We ran r²SCAN+rVV10 on Au2InSbSe4 (space group P1) and found that its electron effective mass m_e* at 21° to [10−1] is 0.27 m_0, its electron effective mass m_e* at 16° to [101] is 0.40 m_0 and its effective mass of electrons (20° from the normal to the a–c plane) is 1.1 m_0. When ZrSb(PO4)3 (space group R3c) is calculated with r²SCAN, the m_e* in the ab plane is 0.53 m_0 and the electron effective mass along the c axis is 0.50 m_0. When Li5AlO4 (pentalithium aluminate) (space group Pmmn) is calculated with r²SCAN, the m_e* along b is 0.55 m_0, the electron effective mass along the c axis is 0.60 m_0 and the electron effective mass along [100] is 0.64 m_0. When La3AgGeTe7 (space group P63) is calculated with r²SCAN+rVV10, the m_e* in the ab plane is 0.49 m_0 and the electron effective mass along the c axis is 0.30 m_0.